transition-state theory on r2SCAN+rVV10 gives the reaction O-[C3H9Si]* + Hf(NMe2)4 → O-Hf(NMe2)3* + [C3H9Si]NMe2 (Hf(NMe2)4 = tetrakis(dimethylamido)hafnium) at a full inhibitor layer of (dimethylamino)trimethylsilane (bound by SiMe3(NMe2) + H* → SiC3H9* + C2H7N; 3.1 per nm²) on surface-hydroxylated (-111)-oriented monoclinic HfO2 carrying 2.3 terminally bound and 2.3 bridged OH per nm² (1.31 nm² periodic slab, gas held at 10 Pa) (remark: not checked against measurements; from a constrained structure, not a true saddle; the final products' energy is unknown; with estimated vibrations) a log10 of the site-normalised net rate (s⁻¹) at 150 °C, parallel reactions not considered of -42.5, a log10 of the site-normalised net rate (s⁻¹) at 250 °C, parallel reactions not considered of -36.1 and a log10 of the site-normalised net rate (s⁻¹) at 350 °C, parallel reactions not considered of -31.7. r2SCAN+rVV10 predicts that the reaction N-H* + HfCp(NMe2)3 → N-Hf(NMe2)3* + CpH (HfCp(NMe2)3 = (cyclopentadienyl)tris(dimethylamido)hafnium) on NH2-terminated α-cristobalite SiO2(101) (4.9 NH2/nm²) (slab cell with a surface area of 1.63 nm²) (remark: the slab has a lower form; the surface is metastable, as it has a lower form) has a Bader partial charge on the reacting N atom in the transition-state structure of -1.76 e, a Bader partial charge on the reacting H atom in the transition-state structure of 0.30 e and a Bader partial charge on the reacting Hf atom in the transition-state structure of 2.43 e. transition-state theory on r2SCAN+rVV10 gives the reaction Hf(NMe2)4 → C8H23HfN4* + H* (by C-H scission; Hf(NMe2)4 = tetrakis(dimethylamido)hafnium) at a full inhibitor layer of pentanenitrile (bound by BuCN → C5H8N* + ½ H2; 2.7 per nm²), less one molecule per cell, on clean (110) surface of tungsten (1.48 nm² periodic slab, gas held at 10 Pa) (remark: not checked against measurements; an unconfirmed saddle; assumes that the H is carried off; other bonds change too; with estimated vibrations) a log10 of the site-normalised net rate (s⁻¹) at 150 °C, parallel reactions not considered of 0.9, a log10 of the site-normalised net rate (s⁻¹) at 250 °C, parallel reactions not considered of -0.6 and a log10 of the site-normalised net rate (s⁻¹) at 350 °C, parallel reactions not considered of -1.5. r2SCAN+rVV10 predicts that the reaction 2 C3H4F3S* → (C3H4F3S)2 at a full inhibitor layer of CF3C2H4SH (bound by CF3C2H4SH → C3H4SF3* + ½ H2; 6.1 per nm²) on bare Cu(111) (1.48 nm² cell) (remark: this method missed its lab check on layers' densities and losses) has a ΔE_rxn to the separated products of 2.73 eV.